Computed values

When TiCu3 (#221) (fixed TiPd3 cell) is calculated with r2SCAN (remark: without LO-TO splitting), the highest Γ-point phonon frequency is 191 cm-1.
We ran MACE-MPA-0 (machine-learned potential) on PdAu2InSb (#156) (fixed PdNi2InSb cell) (remark: without LO-TO splitting) and found that its highest Γ-point phonon frequency is 250 cm-1.